Calculated properties

## Ti2CrZn (P4/mmm)
r²SCAN results
DOS within ~0.2 eV of E$_F$: 0.917 states/eV per atom
mean carrier speed at the Fermi energy: 2.829 10⁵ m/s

## Pb$_4$SnSe$_4$Te(010) surface (Cm), 8.7 Å thick layer
LDA results
ionization potential (IP): 4.77 eV

## Ba$_2$In$_3$Bi$_2$(100) surface (C2/m), 17.3 Å thick layer
PBEsol results
work function φ: 3.43 eV

## Ca$_8$Zn$_6$CdIn (Cmmm)
r²SCAN results
mean interatomic distance between cadmium and its 8 nearest neighbouring atoms: 3.235 Å

## Heusler NbRu$_2$Al, Cd-for-Ru substitution, 1 of 16 replaced
r²SCAN results
a-axis lattice constant: 6.185 Å
⟨d$_{NN}$⟩ (dopant site, 8-fold coordination): 2.735 Å
relative change in volume per atom: 1.435 %

## CePdSb(11$\bar{2}$0) surface (P6$_3$/mmc), 4.6 Å thick layer
PBEsol results
total magnetic moment per atom: 0.33 μB per atom

## GaAsO4 (C2221), (110) surface, 5.0 Å film
HSE06 results
electron affinity: 3.96 eV

## Ca2VO3 (Immm), neutral O vacancy (site 2 of 2), 36-atom cell
PBEsol results
net spin magnetic moment per cell: 0.000 μB
maximum site-projected spin moment: 2.127 μB